First-principles data

DFT (r2SCAN) gives Fe3Li4Na9O27Ti5Zr3 [P1, no. 1] an energy gain ΔE of the lowest spin order identified, collinear or noncollinear, vs. the candidate's own order of 20.3 meV per magnetic atom, an energy lowering due to spin noncollinearity with the structure frozen of 9.2 meV per magnetic atom, a relative spin angle θ for the closest neighbors that are not collinear of 121 °, a noncollinear (NCL) energy gain ΔE vs. the lowest collinear (CL) state of 20.3 meV per magnetic atom, a stabilisation energy of non-coplanar magnetic order with respect to the lowest-energy planar or collinear order of 0.0 meV per magnetic atom and a stabilization energy of the lowest collinear or noncollinear state relative to the ferromagnet of 427 meV per magnetic atom.
r2SCAN+rVV10 gives CuGaGe2P4 [Pc, no. 7] (NSP calculation) a D_calc of 4.36 g/cm3 and a cohesive energy of the solid of 3.92 eV per atom.
r2SCAN+DMFT at 600 K with a fixed double counting predicts that CuLi4N2Ni [P-3m1, no. 164] (double counting: fixed, bands: r2scan, kelvin: 600) has a magnetic-ion PDOS normalized to the total DOS at the poorer DMFT gap edge (0 when the gap is absent or determined by a wide band) of 58 %.
r2SCAN+rVV10 predicts that NbO4Si [C2, no. 5] has a calculated band gap E_g of 0.52 eV.
DFT (r2SCAN) predicts that AlAu6Si [C2/c, no. 15] has a magnetic moment of 0.00 μB/atom.
DFT (r2SCAN) predicts that a (1 0 0)-oriented surface of MgN4Ta2Ti [Pmma, no. 51] has an E_surf of 2.81 J m⁻².
DFT (r2SCAN) predicts that Ni2PdCu [P4/mmm] has a formation energy from the elements of 0.03 eV per atom.
r2SCAN+rVV10 predicts that As4CdGeIn2 [P-42m, no. 111] has an average volume per atom of 26.6 Å3/atom.
DFT (r2SCAN) gives AgCu2Ir [Fm-3m, no. 225] an average volume per atom of 13.5 Å3/atom.
r2SCAN+rVV10 predicts that RuAs4 [I222] (no spin) has an average volume per atom of 20.4 Å3/atom.
DFT (r2SCAN) predicts that AlF2IO3 [P63, no. 173] has a D_calc of 3.52 g/cm3, a decomposition energy ΔE_d (compound minus competing phases) of 61 meV/atom and a cohesive energy of the solid of 4.11 eV per atom.
derived from VASP (r2SCAN) and from the RPA on formation and cohesion (on r2SCAN's orbitals) predicts that IrSiTi [Pnma, no. 62] has an absolute difference between the RPA and DFT formation energies of 0.09 eV per atom.
DFT (PBEsol) predicts that BFe2NS2 [Pma2, no. 28] has a magnetic moment of 0.00 μB/atom.
r2SCAN+U gives BINi3O8 [R-3m, no. 166] an average volume per atom of 12.2 Å3/atom.
DFT (r2SCAN) predicts that TaBeB [P42mc] has a magnetic moment of 0.00 μB/atom.
hybrid DFT (HSE06) gives HgLiO [I4/mmm, no. 139] a calculated direct gap E_g^dir of 2.54 eV.
r2SCAN+U+rVV10 predicts that CoNiO5Sn [Cc, no. 9] has a formation energy from the elements of -1.28 eV per atom.
DFT (r2SCAN) predicts that YIn3O6 [Ibca] has an average volume per atom of 13.6 Å3/atom.
r2SCAN+rVV10 predicts that GaN6P3 [Fdd2, no. 43] has a formation energy from the elements of -0.55 eV per atom.
r2SCAN+U gives grattarolaite (Fe3O3(PO4)) [R3m] an energy lowering from the most stable collinear to a spiral spin structure of 0.0 meV per magnetic atom, a twist rate of the spin spiral of 0 ° per nm and an angular deviation δθ from collinearity for the nearest twisted spin pair in the magnetic spiral of 0.00 °.
DFT (PBEsol) gives AgAu2Ga [I-4, no. 82] an average volume per atom of 17.0 Å3/atom.
DFT (r2SCAN) gives Ca2Fe2N5Ta [P21, no. 4] a D_calc of 5.26 g/cm3, a decomposition energy ΔE_d (compound minus competing phases) of 48 meV/atom and a cohesive energy of the solid of 5.44 eV per atom.
hybrid DFT (HSE06) predicts that BaO8V3 [P21/m, no. 11] has a calculated direct gap E_g^dir of 3.21 eV, a D_calc of 4.25 g/cm3 and a decomposition energy ΔE_d (compound minus competing phases) of -5 meV/atom.
HSE06, with r2SCAN's spin-orbit correction predicts that CsCuS [Cmcm, no. 63] (light: 450, lifetime: 1, gap: HSE06, bands: semilocal) has a calculated energy gap of the cell's light-absorbing material of 2.62 eV.